When the gas-phase reaction Hf(OMe)4(py) → Hf(OMe)4 + pyridine (py: pyridine) is calculated with ωB97M(2)//PBE0-D3(BJ) (remark: not checked against measurements), the bond dissociation enthalpy, ΔH_298 is 68.7 kJ mol⁻¹.

We ran PBE0-D3(BJ) on the gas-phase reaction ZrCp2(OtBu)2 → ZrCp2(OtBu) + OtBu (remark: not checked against measurements) and found that its bond dissociation enthalpy, ΔH_298 is 379.1 kJ mol⁻¹ and its entropy of reaction at 298 K and 1 bar is 205 J/(mol K).

We ran PBE0-D3(BJ) on the gas-phase reaction GaH3(PMe3) → GaH3 + PMe3 (remark: this method missed its lab check) and found that its bond dissociation enthalpy, ΔH_298 is 107.3 kJ mol⁻¹ and its entropy of reaction at 298 K and 1 bar is 134 J/(mol K).

We ran PBE0-D3(BJ) on the gas-phase reaction Co(CO)3(NO) → Co(CO)2(NO) + CO (remark: this method missed its lab check; the functionals disagree widely) and found that its bond dissociation enthalpy, ΔH_298 is 143.3 kJ mol⁻¹ and its entropy of reaction at 298 K and 1 bar is 167 J/(mol K).

We ran CCSD(T)//PBE0-D3(BJ) on the gas-phase reaction GeH2(SMe2) → GeH2 + Me2S (remark: not checked against measurements) and found that its bond dissociation enthalpy, ΔH_298 is 94.3 kJ mol⁻¹.

When the gas-phase reaction SnF2Cl2 → SnF2Cl + Cl is calculated with r2SCAN-D4//PBE0-D3(BJ), the bond dissociation enthalpy, ΔH_298 is 343.0 kJ mol⁻¹.

We ran r2SCAN-D4//PBE0-D3(BJ) on the gas-phase reaction AlCl3(py) → AlCl3 + pyridine (py: pyridine) (remark: this method missed its lab check) and found that its bond dissociation enthalpy, ΔH_298 is 171.5 kJ mol⁻¹.

When the gas-phase reaction Hf(NH2)(OMe)3 → Hf(OMe)3 + NH2 is calculated with CCSD(T)//PBE0-D3(BJ) (remark: not checked against measurements), the bond dissociation enthalpy, ΔH_298 is 426.3 kJ mol⁻¹.

When the gas-phase reaction ReCp(vtms)(CO)2 → ReCp(vtms)(CO) + CO (vtms: vinyltrimethylsilane) is calculated with CCSD(T)//PBE0-D3(BJ) (remark: not checked against measurements), the bond dissociation enthalpy, ΔH_298 is 206.2 kJ mol⁻¹.

When the gas-phase reaction Ru(acac)2(cod) → Ru(acac)(cod) + acac (acac: acetylacetonato, cod: 1,5-cyclooctadiene) is calculated with r2SCAN-D4//PBE0-D3(BJ) (remark: not checked against measurements), the bond dissociation enthalpy, ΔH_298 is 289.3 kJ mol⁻¹.

We ran PBE0-D3(BJ) on the gas-phase reaction HfCl3(OMe) → HfCl2(OMe) + Cl (remark: not checked against measurements) and found that its bond dissociation enthalpy, ΔH_298 is 505.2 kJ mol⁻¹ and its entropy of reaction at 298 K and 1 bar is 155 J/(mol K).

We ran ωB97M(2)//PBE0-D3(BJ) on the gas-phase reaction TaMe3 → TaMe2 + Me (remark: a ground state's spin is unsure) and found that its bond dissociation enthalpy, ΔH_298 is 313.6 kJ mol⁻¹.

When the gas-phase reaction GeH3(tBu) → GeH3 + tBu is calculated with PBE0-D3(BJ), the bond dissociation enthalpy, ΔH_298 is 273.7 kJ mol⁻¹ and the entropy of reaction at 298 K and 1 bar is 189 J/(mol K).

We ran PBE0-D3(BJ) on the gas-phase reaction Fe(nacnac)3 → Fe(nacnac)2 + nacnac (nacnac: N,N'-dimethyl-2,4-pentanediiminato) (remark: not checked against measurements; the functionals disagree widely; a ground state's spin is unsure) and found that its bond dissociation enthalpy, ΔH_298 is 111.4 kJ mol⁻¹ and its entropy of reaction at 298 K and 1 bar is 312 J/(mol K).

When the gas-phase reaction HfF4(SMe2) → HfF4 + Me2S is calculated with ωB97M(2)//PBE0-D3(BJ) (remark: not checked against measurements), the bond dissociation enthalpy, ΔH_298 is 76.1 kJ mol⁻¹.

We ran CCSD(T)//PBE0-D3(BJ) on the gas-phase reaction Ca(EtCp)2 → Ca(EtCp) + EtCp (remark: not checked against measurements) and found that its bond dissociation enthalpy, ΔH_298 is 390.4 kJ mol⁻¹.

When the gas-phase reaction AuMe(CNMe) → AuMe + CNMe (CNMe: methyl isocyanide) is calculated with ωB97M-V//PBE0-D3(BJ) (remark: this method missed its lab check), the bond dissociation enthalpy, ΔH_298 is 167.3 kJ mol⁻¹, the reaction free energy at 298 K and 1 bar is 125 kJ mol⁻¹, the reaction free energy at 500 K and 1 bar is 95 kJ mol⁻¹ and the reaction free energy at 700 K and 1 bar is 65 kJ mol⁻¹.

When the gas-phase reaction V(NtBu)(OEt)3 → V(NtBu)(OEt)2 + OEt is calculated with PBE0-D3(BJ) (remark: not checked against measurements), the bond dissociation enthalpy, ΔH_298 is 334.4 kJ mol⁻¹ and the entropy of reaction at 298 K and 1 bar is 231 J/(mol K).

We ran ωB97M-V//PBE0-D3(BJ) on the gas-phase reaction NiF2 → NiF + F (remark: the program warned about an electronic state) and found that its bond dissociation enthalpy, ΔH_298 is 484.5 kJ mol⁻¹, its reaction free energy at 298 K and 1 bar is 446 kJ mol⁻¹, its reaction free energy at 500 K and 1 bar is 420 kJ mol⁻¹ and its reaction free energy at 700 K and 1 bar is 393 kJ mol⁻¹.

When the gas-phase reaction Cr(iPr-amd)3 → Cr(iPr-amd)2 + iPr-amd (iPr-amd: N,N'-diisopropylacetamidinato) is calculated with ωB97M(2)//PBE0-D3(BJ) (remark: not checked against measurements), the bond dissociation enthalpy, ΔH_298 is 318.7 kJ mol⁻¹.

When the gas-phase reaction CoCp(CO)(NMe3) → CoCp(NMe3) + CO is calculated with ωB97M-V//PBE0-D3(BJ) (remark: this method missed its lab check; a ground state's spin is unsure), the bond dissociation enthalpy, ΔH_298 is 101.4 kJ mol⁻¹, the reaction free energy at 298 K and 1 bar is 57 kJ mol⁻¹, the reaction free energy at 500 K and 1 bar is 26 kJ mol⁻¹ and the reaction free energy at 700 K and 1 bar is -4 kJ mol⁻¹.

When the gas-phase reaction Ir(hfac)(cod) → Ir(hfac) + cod (cod: 1,5-cyclooctadiene, hfac: hexafluoroacetylacetonato) is calculated with ωB97M-V//PBE0-D3(BJ) (remark: not checked against measurements), the bond dissociation enthalpy, ΔH_298 is 483.8 kJ mol⁻¹, the reaction free energy at 298 K and 1 bar is 420 kJ mol⁻¹, the reaction free energy at 500 K and 1 bar is 375 kJ mol⁻¹ and the reaction free energy at 700 K and 1 bar is 330 kJ mol⁻¹.

When the gas-phase reaction Ru(CO)4(NH3) → Ru(CO)4 + NH3 is calculated with CCSD(T)//PBE0-D3(BJ), the bond dissociation enthalpy, ΔH_298 is 86.5 kJ mol⁻¹.

We ran PBE0-D3(BJ) on the gas-phase reaction As(NH2)3 → As(NH2)2 + NH2 (remark: not checked against measurements) and found that its bond dissociation enthalpy, ΔH_298 is 287.5 kJ mol⁻¹ and its entropy of reaction at 298 K and 1 bar is 170 J/(mol K).